First-principles data

formula & system & method & remark & molecular adsorption energy (negative if bound) [eV] \\
\hline
methylated a-SiO₂ representing SiOCH, with surface densities of 2.8 nm⁻² for Si-CH₃ and 1.4 nm⁻² for OH & bis(cyclopentadienyl)ruthenium adsorbed, slab cell with a surface area of 1.45 nm² & optB88-vdW//r²SCAN+rVV10 & not checked against measurements; one patch of a glass that a learned potential made; the slab may have a lower form & -0.89 \\
amorphous Si₃N₄ with 4.3 NH₂ and 4.3 NH per 100 Å² of surface & ethanethiol adsorbed, slab cell with a surface area of 1.16 nm² & HSE06-D3(BJ)//r²SCAN+rVV10 & not checked against measurements; one patch of a glass that a learned potential made; the slab has a lower form & -0.76 \\
clean (110) surface of tungsten & (cyclopentadienyl)trimethoxohafnium adsorbed on a full inhibitor layer of butanethiol (bound by BuSH → C4H9* + S* + ½ H2; 2.7 per nm²), slab cell with a surface area of 1.48 nm² & optB88-vdW//r²SCAN+rVV10 & not checked against measurements & -1.06 \\
clean (0001) surface of ruthenium & RuO4 adsorbed on a full inhibitor layer of 1,3-dimethylimidazol-2-ylidene (bound by IMe → C5H7N2* + ½ H2; 3.8 per nm²), less one molecule per cell,, slab cell with a surface area of 1.57 nm² & rev-vdW-DF2//r²SCAN+rVV10 & not checked against measurements & -4.18 \\